Simulation summary

We ran r2SCAN+D4+SOC on BaZnSi3 [I-4m2] and found that its ΔHf is -0.18 eV per atom.
We ran TASK on rhombohedral SrNiAuCd [R3m, #160] and found that its density of states N(E) averaged over approximately EF ± 0.2 eV is 0.369 states/eV per atom and its Fermi velocity averaged over the Fermi surface is 6.129 10⁵ m/s.
We ran HSE06+D3(BJ) on In3AlS6 [Cm] and found that its electron effective mass is 0.57 m_e.
We ran DFT-r2SCAN on tetragonal Cs₂AlCl₅ [P4/mmm, #123] (remark: doubtful) and found that its hole eff. mass (directional harmonic avg.) is 1.949 m_e.
We ran rVV10 on TlTeH [P-1] (remark: without LO-TO splitting) and found that its ω_max(Γ) is 4195 1/cm.
When rhombohedral CaB₂SiO₆ [R3̄, #148] (+1% biaxial strain parallel to (112̄0)) is calculated with MACE-MPA-0 (machine-learned potential), the cell volume per atom is 9.8 Å3/atom.
We ran OFR2 on CrB-type NbB [Cmcm] (+3% biaxial strain in the (010) plane) and found that its density of states N(E) averaged over approximately EF ± 0.2 eV is 0.229 states/eV per atom, its Fermi velocity averaged over the Fermi surface is 5.472 10⁵ m/s, its ΔE vs. the undeformed cell is 36.97 meV atom⁻¹ and its average in-plane stress (σxx + σyy)/2 (tensile > 0) is 16.80 GPa.
When rhombohedral In₃GaAlP₅ [R3m, #160] is calculated with PET-OMAD-S (machine-learned potential), the cell volume per atom is 23.3 Å3/atom.
When monoclinic SrPbTi₂SnO₈ [Cm, #8] is calculated with r2SCAN-L, the hole eff. mass (directional harmonic avg.) is 1.023 m_e.
When InAl2PAs2 [I-4m2] (-2% uniaxial strain along [110]) is calculated with TM, the cell volume per atom is 23.3 Å3/atom.
When orthorhombic Pt₄AgTiCu₄ [Pmmm, #47] is calculated with OFR2, the density of states N(E) averaged over approximately EF ± 0.2 eV is 0.504 states/eV per atom.
When tetragonal ZrRhPtIn [I4̄m2, #119] is calculated with DFT-r2SCAN (remark: doubtful), the intraband plasma frequency ωp (E ∥ ab) is 1.778 eV and the ρλ figure of merit for basal-plane transport is 61.65 10⁻¹⁶ Ω m².